Computed values

We ran transition-state theory on optB88-vdW//r2SCAN+rVV10 on the reaction OH* + Si(nBu)(OH)3 → C4H11O3Si* + H2O (Si(nBu)(OH)3 = butyltrihydroxysilane) on methylated amorphous SiO2 with 2.8 Si-CH3/nm² and 1.4 OH/nm² (model of SiOCH) (1.45 nm² surface unit cell, gas-phase pressure of 10 Pa) (remark: r2SCAN+rVV10 missed its lab check on sticking probabilities; one patch of a glass that a learned potential made; the slab may have a lower form) and found that its log10[k(250 °C)/s⁻¹] for the adsorbed precursor state reacting is -2.4. When triisobutylaluminium adsorbed on a full inhibitor layer of aniline (bound by aniline → C6H6N* + ½ H2; 5.4 per nm²), less one molecule per cell, on Cu (111), bare (1.48 nm² of surface per supercell) is calculated with transition-state theory on optB88-vdW//r2SCAN+rVV10 (remark: not checked against measurements; with estimated vibrations), the decadic logarithm of the molecular desorption rate constant in s⁻¹ at 150 °C is 9.3, the decadic logarithm of the molecular desorption rate constant in s⁻¹ at 250 °C is 11.3 and the decadic logarithm of the molecular desorption rate constant in s⁻¹ at 350 °C is 12.6. When the reaction Hf(NEtMe)4 → Hf(NEtMe)3* + NEtMe* (Hf(NEtMe)4 = tetrakis(ethylmethylamido)hafnium) on a-HfO2 slab with 6.7 surface OH per nm² (1.19 nm² of surface per supercell) is calculated with r2SCAN+rVV10 (remark: one patch of a glass that a learned potential made), the d(Hf–O) of the new bond in the product is 2.32 Å and the d(N–Hf) of the new bond in the product is 2.15 Å. When the reaction MoO2(acac)2 → MoO(acac)2* + O* (MoO2(acac)2 = bis(acetylacetonato)dioxomolybdenum) at a full inhibitor layer of aniline (bound by aniline → C6H6N* + ½ H2; 2.7 per nm²) on W (110), bare (1.48 nm² surface unit cell, gas-phase pressure of 10 Pa) is calculated with transition-state theory on rev-vdW-DF2//r2SCAN+rVV10 (remark: not checked against measurements; a higher saddle may lie on the way; from a constrained structure, not a true saddle; with estimated vibrations), the kB T² d ln k/dT for the reaction from the adsorbed state at 250 °C is 0.69 eV, the log10[k(250 °C)/s⁻¹] for the adsorbed precursor state reacting is 6.8, the log10 of the rate constant of the reverse reaction in s⁻¹ at 250 °C is 8.2 and the log10 of forward reaction events per site per second at 250 °C, disregarding the reverse reaction is 4.1.